Calculated properties

HISS predicts that Co substituting for Pd (site 4 of 4) in Pd9CuBi2 in P4/mmm (1 in 18) has a N(E) within ~0.4 eV of E<sub>F</sub> of 0.262 states/eV per atom, a spin polarisation near the Fermi level of -6.86 %, a total spin moment m<sub>s</sub> of the cell of 2.997 μ_B and a largest local spin magnetic moment μ<sub>spin</sub> of 2.635 μ_B.
r2SCAN+rVV10 predicts that an In<sub>Pd</sub> center (10-fold site) in HfPdGa in No. 190 (1 in 12) has a N(E) within ~0.4 eV of E<sub>F</sub> of 0.351 states/eV per atom.
HSE06+D3(BJ) predicts that As substituting for Se (next to 2 Ta and 1 Zr) in Zr2TaSe6 in P-1 (1 in 24) has a N(E) within ~0.4 eV of E<sub>F</sub> of 0.243 states/eV per atom.
DFT-HSE06 predicts that LaCrFeP2 in I-4m2 has a N(E) within ~0.4 eV of E<sub>F</sub> of 0.285 states/eV per atom, a spin polarisation near the Fermi level of 10.57 % and a largest local spin magnetic moment μ<sub>spin</sub> of 2.249 μ_B.
DFT-r2SCAN gives a neutral V<sub>La</sub> center in LaSc<sub>2</sub>Ga<sub>2</sub> in No. 139 (25-atom cell) a N(E) within ~0.4 eV of E<sub>F</sub> of 0.989 states/eV per atom.
DFT-HSE06 predicts that a neutral Pt vacancy in Sr2PtAl in R3m (28-atom cell) has a N(E) within ~0.4 eV of E<sub>F</sub> of 0.687 states/eV per atom.
rev-vdW-DF2 predicts that a Pd<sub>Co</sub> center in CoNiAs in No. 216 (1 in 8) has a N(E) within ~0.4 eV of E<sub>F</sub> of 0.749 states/eV per atom.
r2SCAN-L predicts that Ti<sub>11</sub>SbAl<sub>4</sub>C<sub>8</sub> in No. 39 (far pair) has a N(E) within ~0.4 eV of E<sub>F</sub> of 0.358 states/eV per atom.
TM predicts that a Li<sub>Ag</sub> center in LaAu<sub>4</sub>AgGa<sub>2</sub> in No. 166 (1 in 4) (remark: doubtful) has a N(E) within ~0.4 eV of E<sub>F</sub> of 0.368 states/eV per atom.
HSE06+D3(BJ) predicts that Bi at the Te position (Bi(Te)) in Mo2ReS5Te in Cm, No. 8 (1 in 4) has a N(E) within ~0.4 eV of E<sub>F</sub> of 0.148 states/eV per atom.
DFT-PBEsol predicts that a Sn<sub>In</sub> center (7-fold site) in Au<sub>5</sub>In<sub>3</sub> in No. 63 (1 in 12) has a N(E) within ~0.4 eV of E<sub>F</sub> of 0.325 states/eV per atom.
DFT-r2SCAN gives a neutral V<sub>Pt</sub> center (4-fold site) in Y<sub>2</sub>MnPt<sub>3</sub>Si<sub>4</sub> in No. 115 (30-atom cell) a N(E) within ~0.4 eV of E<sub>F</sub> of 0.389 states/eV per atom, a spin polarisation near the Fermi level of 0.44 %, a total spin moment m<sub>s</sub> of the cell of 10.01 μ_B and a largest local spin magnetic moment μ<sub>spin</sub> of 3.444 μ_B.
SOGGA gives a neutral In<sub>Sn</sub> center in ordered Sn<sub>0.5</sub>Ge<sub>0.5</sub>InP<sub>2</sub> in No. 42 (32-atom cell) a N(E) within ~0.4 eV of E<sub>F</sub> of 0.180 states/eV per atom.
DFT (LDA) gives a neutral V<sub>Zn</sub> center (5-fold site) in Sr<sub>2</sub>Zn<sub>3</sub>Ga<sub>4</sub>Si in No. 115 (30-atom cell) a N(E) within ~0.4 eV of E<sub>F</sub> of 0.362 states/eV per atom.
DFT-r2SCAN predicts that ordered BaMg<sub>0.5</sub>Zn<sub>1.5</sub>Au<sub>2</sub> in No. 115 has a N(E) within ~0.4 eV of E<sub>F</sub> of 0.490 states/eV per atom.
DFT-r2SCAN gives TaPt<sub>9</sub>Cu<sub>2</sub> in No. 123 a N(E) within ~0.4 eV of E<sub>F</sub> of 0.830 states/eV per atom.